Simulation summary

formula & space group & case & functional & remark & VBM depth below vacuum [eV] \\
\hline
Sc$_{3}$In$_{2}$N$_{5}$ (010) surface & Immm & film 9.1 angstroms in thickness & PBEsol & - & 4.04 \\
HfZrO3Te & - & sheet & HSE06@PBE & doubtful & 5.12 \\
KCl & - & (110) film, about 9 Å thick, with Rb for the outermost K & r2SCAN & - & 5.91 \\
vacancy-ordered double perovskite Cs2SnCl6 & Fm-3m & (110) surface, 14.6 Å film & HSE06@PBE & - & 8.16 \\
WSTe & - & sheet & HSE06 & doubtful & 6.07 \\
Hg$_{2}$MgSTe$_{2}$ (100) surface & Imm2 & film 4.5 angstroms in thickness & PBEsol & - & 5.26 \\
WSSe & - & two-dimensional crystal & HSE06 & doubtful & 6.22 \\
BaHgO$_{2}$ (11-20) surface & R-3m & film 6.3 angstroms in thickness & PBEsol+D3(BJ) & - & 3.33 \\